DFT results

NaCuC2 [P4/mmm], biaxial ε_∥ = -1%, (110) plane | r²SCAN+D4 | computed min. direct gap 1.040 eV
Mg2Cd3S5 [R-3m] | WC | computed min. direct gap 1.277 eV